Crystal & Symmetry & System & Method & Remark & Result \\
\hline
cubic AsB & - & Ge$_{\mathrm{i}}$ defect, in the lowest-energy configuration along its migration path & r2SCAN meta-GGA & not checked against measurements & Ω$_{rel}$ at q = 0 31.3 Å3 \\
a-In-Ga-O (cation ratio In:Ga = 2:1) & - & O atom (bonded to 4 In; 2.36 Å from the defect) at interstitial H (charge -1; as a hydroxyl; nearest metals In at 2.4 Å, In at 2.5 Å, In at 2.5 Å, In at 2.9 Å and Ga at 3.2 Å) & r2SCAN meta-GGA & not checked against measurements; a learned potential made the glass; it may ionize in a larger cell; metals trap two of the electrons, and in HSE06 such forms are almost never as stable as charge +1; includes a lasting rearrangement of the glass; without the cell's charged background, about 0.2 eV higher per unit of positive charge; with the core hole its sign may differ & ΔE$_{B}$(O 1s, initial state) with respect to the pristine-film O average -0.04 eV; initial-state chemical shift of the O 1s XPS binding energy from the same atom's defect-free value -0.09 eV \\
transition state of the gas-phase protolysis MoHCp(CO)3 + HCOOH → Mo(HCOO)Cp(CO)3 + H2 & - & singlet reaction channel & ωB97X-D3(BJ) & - & imaginary frequency magnitude 447 cm-1; additional inter-reactant Mo–H bond distance 2.16 Å; order of the additional molybdenum-hydrogen bond between the two reacting species from Mayer analysis 0.15; overall charge on the first reactant's atoms by Hirshfeld (stockholder) partitioning 0.49 e \\
nitrogen vacancy near the Al$_{2}$O$_{3}$/GaN(0001) interface & - & distance from interface 2 0.9 Å, within GaN, (000-1) N-face in contact with Al$_{2}$O$_{3}$ & r2SCAN meta-GGA & one site in one model; one charge is only metastable; includes a wider rearrangement of the stack; the same calculation in HSE06 missed its lab check & ε(+2/+1) − E$_{VBM}$, GaN -0.19 eV; ε(+1/0) − E$_{VBM}$, GaN 3.13 eV \\
hexagonal La$_{2}$O$_{3}$ & P-3m1 & H$_{\mathrm{i}}$-Sr$_{\mathrm{La}}$ complex, charge 0, C1 symmetry, local vibrational mode: the 2nd highest of 3, a bend or wag of H across its bond to O & r2SCAN meta-GGA & - & H→D isotope shift of the defect's harmonic vibrational frequency -325.0 cm-1; harmonic H/D frequency ratio with the defect's H replaced by D 1.404 \\
Be-doped BAs (F-43m, 3.12% of B sites substituted, 1.1×10²¹ cm⁻³) & - & periodic charge-neutral doping, pristine r2SCAN lattice constants, SOC not included & HSE06 on r2SCAN geometries & not checked against measurements & depth of the Fermi level below the VBM 0.379 eV; distance of the Fermi level below the bottom of the conduction band 2.110 eV \\
dissociation of adsorbed HCOOH into adsorbed CHOH and O on Rh(111) with 1.9 preadsorbed Cp ligands per nm² & - & A = 1.57 nm² & harmonic transition-state theory on optB88-vdW//rev-vdW-DF2 & the same calculation in rev-vdW-DF2 missed its lab check on clean surfaces' barriers; an adsorbed state may be short-lived & log10(k$_{f}$/s⁻¹) at 200 °C 2.6; log10(k$_{f}$/s⁻¹) at 300 °C 4.3; log10(k$_{f}$/s⁻¹) at 400 °C 5.4 \\
regular Si–O bond near the interface between amorphous SiO$_{2}$ and amorphous Al$_{2}$O$_{3}$ on top of it & - & 0.4 Å into the amorphous Al2O3 from interface 1, total charge 0, reaction: among the atoms of Si-O + a free H atom, a step that breaks Al-O, Al-O and Al-O and forms Al-O and O-H & HISS & one path at one site in one model; a more direct path may be much lower; not checked against measurements & forward reaction barrier 1.99 eV; reverse reaction barrier 0.89 eV \\
InGaZnO4 & P2/m & Tc on Ga's site, Ga and Zn ordered in rows, charge +1, spin 3/2, about Cs symmetry, nucleus: In with 6 O at 2.15 to 2.32 Å, 3.72 Å from the atom with the most spin & DD-PBE0 on HSE06 geometries & the isotropic part lacks core polarization & indium-115 isotropic HFC constant 11.6 MHz; anisotropic ¹¹⁵In hyperfine interaction constant b (A∥ = a + 2b) 1.21 MHz \\
gas-phase protolysis TaH3Cp2 + CH3OH → TaH3(CH3O)Cp + CpH & - & - & transition-state theory with Eckart tunneling on ωB97M-V//ωB97X-D3(BJ) & this method missed its lab check on rates & common logarithm of the limiting high-pressure reaction probability per collision at 100 °C -23.9; common logarithm of the limiting high-pressure reaction probability per collision at 200 °C -19.9; common logarithm of the limiting high-pressure reaction probability per collision at 300 °C -17.2; common logarithm of the limiting high-pressure reaction probability per collision at 400 °C -15.3 \\
H interstitial near the interface of pseudomorphic In$_{0.5}$Ga$_{0.5}$As with InP(001) & - & 1.1 Å into the InP from interface 1, bonded to 1 P at charge +1, bonded to 2 In at charge -1, Fermi level at the VBM of In0.5Ga0.5As, against H2 molecules & HISS & one site in one model; not checked against measurements & ΔE$_{f}$, charge state 0 1.72 eV; ΔE$_{f}$, charge state -1 2.40 eV \\
the reaction Si3H8* → SiH3SiH2SiH2* + H* on Si-terminated tetragonal WSi2(112) precovered with 6.4 Br per nm² & - & 1.24 nm² cell & rev-vdW-DF2 & this method missed its lab check on clean surfaces' barriers; the layer has a lower arrangement that the search missed; the surface itself rearranges; the layer rearranges into a higher form than its reference, and a lower one may exist; the saddle is mainly another motion than the bond's breaking; it binds differently on the clean surface & transition-state energy relative to that on the clean surface, both referenced to the gas phase 0.96 eV \\
O substituting for N at the Σ13 (510)[001] symmetric tilt grain boundary in rock-salt TiN & - & 1 solute atom per 0.91 nm² & r2SCAN meta-GGA & not checked against measurements & minimum segregation energy over all sites, relative to a substitutional site in bulk TiN (negative if bound) -0.44 eV \\
β-Si$_{3}$N$_{4}$(0001) with 6.0 NH$_{2}$/nm² and 6.0 NH/nm² & - & band of the antisymmetric Hf-N stretch of NH2 bonded to Hf (mixed with the motion of the slab's own bonds; the higher in wavenumber of 2 such; one mode per cell) at the reacting site after the step N-H* + N-Hf(NH2)3* → (N)2Hf(NH2)2* + NH3 (earlier: HfCl4 binds at N-H and loses Cl as HCl, then NH3 replaces the grafted group's Cl with NH2, releasing HCl (three times)), simulation cell of 1.5 nm² & rev-vdW-DF2 & such values missed their lab check in r2SCAN+rVV10; the product may have lower forms; less sure, as it couples to atoms that were held & harmonic frequency ω 543 cm-1 \\
the reaction (CH3)2NNH2* → CH3N(CH2)NH2* + H* on Ru(0001) precovered with 2.0 CH2CHCHCH2 per nm² & - & 1.02 nm² cell & RPBE//rev-vdW-DF2 & the reactant is unbound in this method, so this means little & activation barrier relative to the adsorbed reactant 0.75 eV \\
an extra Cr atom in amorphous Si3N4 & - & charge +2, mean over cells' lowest sites & r2SCAN meta-GGA & this method missed its lab check; a learned potential made the glass; the guest binds to a flaw of the glass in some cells & minimum interatomic distance to Cr 1.98 Å \\
alpha-cristobalite SiO$_{2}$ (101) surface carrying 4.9 × 10¹⁴ single silanols/cm² & - & band of the O-H stretch of OH bonded to Hf (2 modes per cell) at the reacting site before the step O-Hf(NEtMe)(OH)2* + H2O → O-Hf(OH)3* + HNEtMe (earlier: Hf(NEtMe)4 binds at O-H and loses NEtMe as HNEtMe, then H2O replaces the grafted group's NEtMe with OH, releasing HNEtMe (twice)), simulation cell of 1.6 nm² & rev-vdW-DF2 & such values missed their lab check in r2SCAN+rVV10 & harmonic band position averaged over modes with intensities as weights 3718 cm-1 \\
bixbyite O$_{3}$Sc$_{2}$ & - & Zr$_{\mathrm{Sc}}$-Zr$_{\mathrm{Sc}}$ complex, most stable geometry for each charge state & HSE06 hybrid DFT & the pair may not be bound; not checked against measurements & algebraically smallest eigenvalue of P$_{ij}$, the elastic dipole tensor, in the +2 charge state with E$_{F}$ at the valence-band edge (positive if the crystal expands) 4.5 eV; middle eigenvalue of the elastic dipole tensor, charge state +2, E$_{F}$ at the valence band maximum (positive for lattice expansion) 4.7 eV; elastic dipole tensor, max. principal value (q = +2, E$_{F}$ at VBM, > 0 for expansion) 4.9 eV \\
polar Pca2₁ phase of HfO$_{2}$ with 6.25 cat.% Y and 6.25 cat.% Nb & - & (001) epitaxial film, biaxial strain of 0%, alloy modelled by one Hf$_{28}$Y$_{2}$Nb$_{2}$O$_{64}$ SQS, spatially uniform switching by oxygen transit through the metal planes, via Pbcm & HSE06 on r2SCAN+rVV10 geometries & not checked against measurements & polarisation switching barrier 187.7 meV per formula unit \\
OsSi & Pm-3m & - & PBEsol on rescaled r2SCAN geometries & not checked against measurements & bulk ballistic G/A along [1-10] (T = 300 K) 0.470 ×10¹⁵ S/m² \\
amorphous phase of In-Ga-Zn-O with 4:2:3 cation stoichiometry & - & Ga atom (with a share of the trapped electrons; neighbours O at 1.89, 1.93 and 1.94 Å; nearest metal Zn at 2.68 Å; 1.66 Å from the defect) at an O vacancy holding one H (charge -1; as H on metal; the missing O was bonded to 1 In, 1 Ga and 2 Zn; nearest metals Ga at 1.7 Å, Zn at 1.9 Å, Zn at 1.9 Å, In at 2.6 Å and Ga at 3.2 Å) & LAK ΔSCF on r2SCAN geometries & not checked against measurements; a learned potential made the glass; metals trap two of the electrons, and in HSE06 such forms are almost never as stable as charge +1; without the cell's charged background, about 0.2 eV higher per unit of positive charge & Ga 2p binding energy relative to the average for gallium in the defect-free film -0.21 eV \\
free-standing (-111) slab of monoclinic (P21/c) ZrO$_{2}$ with 6 cation layers & - & with 2 H2O taken up on each face, doped with 1 Al for Zr and 1 interstitial H per 44 Å² cell, dopants in the second cation layer & r2SCAN+rVV10 & not checked against measurements; sensitive to the arrangement of H & change in E$_{vac}$(dopant side) − E$_{vac}$(far side) due to doping -0.11 eV \\
diamond-cubic Ge & Fd-3m & Zn$_{\mathrm{i}}$ defect, at the measured lattice, charge +1, spin 1/2, about Td symmetry, nucleus: Ge with 4 Ge at 2.44 to 2.45 Å, 5.02 Å from the atom with the most spin, mean of 4 alike & r2SCAN on HSE06 geometries & probably depends on the cell's size; the isotropic part lacks core polarization & isotropic ⁷³Ge hyperfine constant -34.0 MHz; b(⁷³Ge) (hyperfine tensor with A∥ = a + 2b) -2.88 MHz \\
N_O-F complex near the a-HfO$_{2}$/a-In$_{2}$O$_{3}$ interface & - & at a depth of 5.5 Å in amorphous In$_{2}$O$_{3}$ from interface 1 & HSE06 hybrid DFT & one site in one model; includes a wider rearrangement of the stack; a lower state of another sort isn't counted; an unsure charge correction; its depth differs with its charge; not checked against measurements & energy released on binding a free F atom, with the defect in charge state +5 both before and after 2.32 eV \\
CZr & Fm-3m & Pd diffusing by the vacancy mechanism, occupying the Zr lattice site, associated with a missing Zr atom & PBEsol on r2SCAN geometries & not checked against measurements; a lower path may be missing; activation energies built on it missed their lab check & 3D migration barrier 5.10 eV; highest transition-state energy among the impurity hops, referenced to the ground-state impurity–vacancy complex 5.09 eV \\
Ti(0001) with 3.4 Cl per nm² on its terrace & - & etch step *TiCl3 + *Cl → TiCl4(g) (the Ti is an adatom, and takes Cl from the terrace), 1.19 nm² cell & RPBE//r2SCAN+rVV10 & not checked against measurements; its electronic state is in doubt; r2SCAN+rVV10's magnetism here may be an artefact & ΔE$_{rxn}$ including desorption of the products 3.49 eV; E(adsorbed product, lowest form found) − E(reactant state) 0.73 eV; product desorption energy from the most stable adsorption geometry found 2.76 eV \\
Cu & Fm-3m & randomly placed Ru atoms on Cu sites, 12.0 per 100 lattice sites & r2SCAN on PBEsol geometries & - & g(E$_{F}$), electronic density of states per atom at the Fermi level 0.49 states/(eV atom) \\
H interstitial near the Ge(111) interface with GeO$_{2}$ & - & d = 2.2 Å from interface 1 into a-GeO$_{2}$, bonding: 1 O (q = +1), 1 O (q = -1) & r2SCAN meta-GGA & one site in one model; one charge is only metastable; the H stays a proton, with its electrons on the stack's own atoms; the same calculation in HSE06 missed its lab check & (+1/0) charge transition level above the Ge VBM 0.52 eV; (+1/-1) charge transition level above the Ge VBM 0.41 eV; (0/-1) charge transition level above the Ge VBM 0.30 eV \\
perovskite SrZrO$_{3}$ with 1 Bi and 1 Li both substituting for Sr per 8 formula units & - & unstressed, most stable arrangement identified, Pm space group, pseudo-cubic notation with a ≤ b ≤ c & DFT (PBEsol) & not checked against measurements; includes local shifts around the defects & average Zr polar off-centering along a 0.000 Å; site-averaged Zr polar displacement δ$_{b}$ 0.035 Å; mean Zr polar displacement ⟨u$_{c}$⟩ 0.037 Å \\
β-Ga2O3 & C2/m & Ca on Ga's site, charge +1, spin 1, on the Ga site with 6 O at a mean 2.00 Å, about C1 symmetry, nucleus: Ga with 4 O at 1.81 to 1.88 Å, 3.59 Å from the atom with the most spin & HSE06 hybrid DFT & the sign means little, as η is near 1 & C$_{Q}$(⁶⁹Ga) -32.2 MHz; quadrupole asymmetry parameter 0.91 \\
fluorinated monoclinic HfO$_{2}$(-111) with 18.3 F per nm², after 4.6 exchanges per nm² of O for 2 F & - & one impact of a neutral 25 eV Ar atom, 0° incidence (along the normal), aimed 0.1 Å from the top Hf atom, passing an F 1.2 Å above the top at 1.35 Å and another F 1.0 Å above the top at 1.67 Å, slab temperature 0 K & r2SCAN molecular dynamics & not checked against measurements; one trajectory, not a mean & number of the slab's bonds left broken between the atoms that remain, after relaxing 2; count of newly formed bonds among the remaining slab atoms after relaxation 4 \\
Mg diffusion along the fcc Al Σ3[1-10](111) STGB & - & - & RPBE & the same calculation in r2SCAN missed its lab check & ΔE$_{sub}$ of Mg relative to the most stable Mg state there 0.00 eV; energy of the Mg_Al–V_Al pair relative to the most stable Mg state there 0.55 eV \\